Computed values

model 2 of the SiO$_2$/Si(111) interface, Si atom (bonded to 4 O at 1.61 to 1.64 Å; 5.5 Å into the amorphous SiO2 from the interface) in a stack by PBEsol ΔSCF on HSE06 geometries (remark: atoms' shifts narrowly missed their lab check; one small model of the interface; the frozen core made Si's shifts 12% too large in test molecules; includes this model's interface dipole) -> core-level Si 2p binding-energy shift (relative to the mean line inside the Si) 3.90 eV, initial-state part of the Si 2p shift (relative to the mean line inside the Si) 1.55 eV, final-state (screening) part of the Si 2p shift (relative to the mean line inside the Si) 2.35 eV